When aqueous [GeCl(OH)(H2O)2] (seesaw, singlet) is calculated with ωB97M-V/SMD//B3LYP-D4 with no outer waters, the Ge–Cl Wiberg bond index is 0.78, the Wiberg index for the germanium–hydroxide bond is 0.78 and the WBI for the Ge–O_water bond is 0.21.